Calculated properties

Crystal, Symmetry, Functional, Remark, Spin wave stiffness [meV Å²], Exchange stiffness [pJ/m]
Ba2PtGaO6, R-3m, DFT-r2SCAN, -, 487, 1.4
Rh₂AsO₆, "P4₂/mnm, tetragonal", DFT-r2SCAN, -, 216, 0.92
TlPbCo₂Cl₈, "R3̄, rhombohedral", DFT-r2SCAN, -, 67, 0.60
Co₂CrGa, "P4/mmm, tetragonal", DFT-r2SCAN, -, 152, 4.5
Ni6RuPt, P4/mmm, DFT-r2SCAN, -, 676, 21
Sc6GaAs2, P-62m, DFT-r2SCAN, -, 585, 7.6
Ag3Mg4F12, Im-3, DFT-r2SCAN, -, 32, 0.05
Cs₃NaHg₂F₉, "P3̄m1, trigonal", DFT-r2SCAN, -, 382, 0.56
Rh₂Sn, "Pnma, orthorhombic", DFT-r2SCAN, -, 590, 1.6
Ba2InReO6, Fm-3m, DFT-r2SCAN, -, 421, 2.4
CaHfRuO₆, "P3̄1c, trigonal", DFT-r2SCAN, -, 312, 2.1
SrScIrO₆, "P312, trigonal", DFT-r2SCAN, -, 210, 1.3
Cr3Fe2Si2, R3m, DFT-r2SCAN, -, 1500, 18
AgPdF4, I4/mcm, DFT-r2SCAN, -, 113, 0.56
NaCr₅Se₈, "C2/m, monoclinic", DFT-r2SCAN, -, 65, 1.3
V₃Mn₂Rh, "P4/mmm, tetragonal", DFT-r2SCAN, "may be wrong, to judge by measurements", 13400, 47